monoclinic Bi4O8PbSr [Cm] | r2SCAN+D3(BJ) | conduction-band effective mass: 0.52 m₀